Calculated properties

We ran r2SCAN-D4//ωB97X-D3(BJ) on gaseous Al(iBu)3 (name: triisobutylaluminium (TIBA)) and found that its adiabatic ionization potential is 7.63 eV. We ran ωB97M-V//ωB97X-D3(BJ) on gaseous GaMe2(C2H4) (name: (ethylene)dimethylgallium) (remark: not checked against measurements) and found that its adiabatic ionization potential is 5.85 eV. We ran CCSD(T)//ωB97X-D3(BJ) on gaseous Rh(CO)(NH3) (name: ammine(carbonyl)rhodium) (remark: not checked against measurements; a ground state's spin is unsure) and found that its adiabatic ionization potential is 7.00 eV. When gaseous CF3C(O)OCO is calculated with ωB97M-V//ωB97X-D3(BJ) (remark: not checked against measurements), the AIE (cation is a loosely bound fragment complex) is 7.30 eV.